Calculated properties

When n-type carriers in AgCu<sub>2</sub>VSe<sub>4</sub> (space group No. 111) is calculated with HSE06 + SOC, the highest power factor over relaxation time (300 K) is 13 ×10¹⁰ W/(m K² s), the highest power factor over relaxation time (600 K) is 27 ×10¹⁰ W/(m K² s) and the highest power factor over relaxation time (900 K) is 34 ×10¹⁰ W/(m K² s).
We ran r²SCAN + SOC on positive charge carriers (holes) in Ba<sub>4</sub>SrSn<sub>5</sub>O<sub>15</sub> (space group No. 123) and found that its highest power factor over relaxation time (300 K) is 16 ×10¹⁰ W/(m K² s), its highest power factor over relaxation time (600 K) is 35 ×10¹⁰ W/(m K² s) and its highest power factor over relaxation time (900 K) is 50 ×10¹⁰ W/(m K² s).
We ran HSE06 + SOC on holes in W3Se2S4 (space group P3m1) and found that its highest power factor over relaxation time (with a coefficient of at least 100 microvolt per K, 600 K) is 5.1 ×10¹⁰ W/(m K² s) and its highest power factor over relaxation time (with a coefficient of at least 100 microvolt per K, 900 K) is 8.4 ×10¹⁰ W/(m K² s).
When n-type carriers in TeS (space group No. 1) is calculated with HSE06 + SOC, the highest power factor over relaxation time (with a coefficient of at least 100 microvolt per K, 600 K) is 19 ×10¹⁰ W/(m K² s).
When n-type carriers in Y<sub>4</sub>C<sub>7</sub> (space group No. 14) is calculated with r²SCAN + SOC (remark: The undoped crystal's own electrons and holes change the coefficient by 10 μV/K or more up to 10¹⁹ per cm³ at 300 K, up to 10¹⁹ at 600 K and up to 10²⁰ at 900 K, and the second set's often at heavier doping and lower temperature too. Those values hang on the gap, and on giving electrons and holes the same relaxation time. r2SCAN usually makes a gap too narrow. HSE06 gives these bands a gap of 0.33 eV), the highest power factor over relaxation time (600 K) is 12 ×10¹⁰ W/(m K² s).
When n-type carriers in Mo<sub>3</sub>Te<sub>2</sub>S<sub>4</sub> (space group No. 156) is calculated with HSE06 + SOC, the highest power factor over relaxation time (300 K) is 1.6 ×10¹⁰ W/(m K² s), the highest power factor over relaxation time (600 K) is 4.1 ×10¹⁰ W/(m K² s) and the highest power factor over relaxation time (900 K) is 6.1 ×10¹⁰ W/(m K² s).
When n-type carriers in Sn<sub>5</sub>TeS<sub>4</sub> (space group No. 12) is calculated with r²SCAN + SOC (remark: The undoped crystal's own electrons and holes change the coefficient by 10 μV/K or more up to 10¹⁹ per cm³ at 300 K, up to 10²⁰ at 600 K and up to 10²⁰ at 900 K, and the second set's often at heavier doping and lower temperature too. Those values, of which some even have their sign reversed, hang on the gap, and on giving electrons and holes the same relaxation time. r2SCAN can close a real gap. HSE06 gives these bands no gap), the highest power factor over relaxation time (with a coefficient of at least 100 microvolt per K, 600 K) is 41 ×10¹⁰ W/(m K² s).
We ran r²SCAN + SOC on positive charge carriers (holes) in La<sub>2</sub>YInO<sub>6</sub> (space group No. 14) and found that its highest power factor over relaxation time (300 K) is 19 ×10¹⁰ W/(m K² s), its highest power factor over relaxation time (600 K) is 29 ×10¹⁰ W/(m K² s) and its highest power factor over relaxation time (900 K) is 31 ×10¹⁰ W/(m K² s).
When positive charge carriers (holes) in BaZnGe (space group No. 194) is calculated with r²SCAN + SOC (remark: The undoped crystal's own electrons and holes change the coefficient by 10 μV/K or more up to 10²¹ per cm³ at 300 K, up to 10²¹ at 600 K and up to 10²¹ at 900 K, and the second set's often at heavier doping and lower temperature too. Those values, of which some even have their sign reversed, hang on the overlap, and on giving electrons and holes the same relaxation time. r2SCAN can close a real gap. HSE06 gives these bands no gap), the highest power factor over relaxation time (300 K) is 0.10 ×10¹⁰ W/(m K² s).
When n-type carriers in Ta<sub>2</sub>NiSe<sub>7</sub> (space group No. 12) is calculated with r²SCAN + SOC (remark: The undoped crystal's own electrons and holes change the coefficient by 10 μV/K or more up to 10²⁰ per cm³ at 300 K, up to 10²⁰ at 600 K and up to 10²¹ at 900 K, and the second set's often at heavier doping and lower temperature too. Those values, of which some even have their sign reversed, hang on the overlap, and on giving electrons and holes the same relaxation time. r2SCAN can close a real gap. HSE06 gives these bands no gap), the highest power factor over relaxation time (900 K) is 3.1 ×10¹⁰ W/(m K² s).
We ran HSE06 + SOC on n-type carriers in 21H-carborundum (space group No. 156) and found that its highest power factor over relaxation time (300 K) is 4.8 ×10¹⁰ W/(m K² s), its highest power factor over relaxation time (600 K) is 17 ×10¹⁰ W/(m K² s) and its highest power factor over relaxation time (900 K) is 33 ×10¹⁰ W/(m K² s).
We ran r²SCAN + SOC on positive charge carriers (holes) in CaBi<sub>2</sub>Se<sub>4</sub> (space group No. 166) (remark: The undoped crystal's own electrons and holes change the coefficient by 10 μV/K or more up to 10¹⁸ per cm³ at 600 K and up to 10¹⁹ at 900 K, and the second set's often at heavier doping and lower temperature too. Those values, of which some even have their sign reversed, hang on the gap, and on giving electrons and holes the same relaxation time. r2SCAN usually makes a gap too narrow. HSE06 gives these bands a gap of 0.58 eV) and found that its highest power factor over relaxation time (600 K) is 6.9 ×10¹⁰ W/(m K² s) and its highest power factor over relaxation time (900 K) is 13 ×10¹⁰ W/(m K² s).